DFT results

CsLiTa2O6 [Fm-3m]
functional: PBEsol
mass density: 7.652 g/cm³
mean distance to the closest neighbouring atom: 2.175 Å
unit-cell edge length a: 8.036 Å
mean distance d_avg of the 12 nearest atoms from the Cs site: 2.841 Å